First-principles data

Crystal; Space group; System; Theory; Result
A15 V3Co; -; -; DFT (r2SCAN); "electron–phonon coupling constant λ 0.27; share of the total EPC constant due to the three lowest-frequency phonon branches 12 %; superconducting T_c 0.00 K; T_c^aniso 0.00 K; phonon-enhanced Sommerfeld coefficient 5.9 mJ/(K² mol of formula units); N(E_F) for both spins 0.49 per eV per atom"
Zn3ScAlO6; R3m; at 300 K; DFT (r2SCAN); "median mean free path (MFP) of heat-conducting phonons 69 nm; thermal-conductivity-weighted median phonon group velocity 3.2 km/s; median τ_ph (heat carriers) 26 ps"